Simulation summary

Nb4InS8 (space group F-43m, #216) / r²SCAN / optical absorption per unit volume of a small spherical particle in water between 400 and 700 nm: 7.7 μm²/μm³ / optical absorption per unit volume of a small spherical particle in water between 700 and 1350 nm: 3.9 μm²/μm³
ordered Ba0.75Sr0.25Cl2 (space group I4/mmm, #139) / r2SCAN+rVV10 / hole effective mass in the ab plane: 1.4 m₀ / hole mass parallel to the c-axis: 1.4 m₀
VYGe (space group P4/nmm, #129) / r²SCAN / average volume per atom: 19 Å3/atom
Au3Ag5S4 (space group P1, #1) / r²SCAN / average volume per atom: 23 Å3/atom
Al8IrSc2 (space group P4/mmm, #123) / r²SCAN / nearest-neighbour Ir–Al distance: 2.50 Å / NN Al–Al separation: 2.75 Å / nearest-neighbour Sc–Al distance: 2.89 Å
C16H14CaO8 (space group C2/c, #15) / r2SCAN+rVV10 / enthalpy of formation: -0.6 eV/atom
Al8NbY3 (space group R3m, #160) / r²SCAN / NN Al–Al separation: 2.66 Å / nearest-neighbour Y–Al distance: 3.10 Å / nearest-neighbour Nb–Al distance: 3.13 Å
Sr3SbCl3 (space group Pm-3m, #221) / r2SCAN+rVV10 / electron DOS mass mde: 1.3 m₀ / Nc at room temperature: 3.7e+19 cm⁻³ / energy distance from the lowest conduction band to the next: 0.00 eV / mh*: 0.47 m₀ / hole DOS effective mass: 1.1 m₀ / effective density of states for holes at room temperature: 2.7e+19 cm⁻³
Sc5MgSe6 (space group C2/m, #12) / r²SCAN / nearest-neighbour Mg–Se distance: 2.67 Å / nearest-neighbour Sc–Se distance: 2.72 Å
sodium orthosilicate (space group P-1, #2) / r2SCAN shifted to the HSE06 gap / photon energy at which the direct absorption coefficient reaches 1 μm⁻¹: 5.82 eV / computed absorption edge offset above Eg: 0.78 eV / photon energy at which the direct absorption coefficient reaches 10 μm⁻¹: 6.23 eV / direct optical absorption coefficient α at λ = 589 nm: 0.00 per μm / limiting efficiency of a 0.5-micrometre-thick solar cell based on the direct absorption spectrum: 0.0 %
yttrium chromate(V) (space group I4122, #98) / r2SCAN+U shifted to the HSE06 gap / RI (long-wavelength limit): 2.15 / high-frequency dielectric constant ε∞: 4.62 / optical constant n at 589 nm: 2.52 / birefringence Δn at long wavelengths: 0.166 / refractive-index anisotropy at 589 nm: 0.111 / photon energy at which the direct absorption coefficient reaches 1 μm⁻¹: 2.30 eV
Ce3KBr8 (space group C2/m, #12) / r2SCAN+U / electron DOS mass mde: 12 m₀ / Nc at room temperature: 1e+21 cm⁻³ / spacing of the two lowest conduction bands in the spin channel of the CBM: 0.00 eV / absolute energy difference between the majority- and minority-spin conduction band edges: 0.47 eV / mh*: 22 m₀ / hole DOS effective mass: 9.0 m₀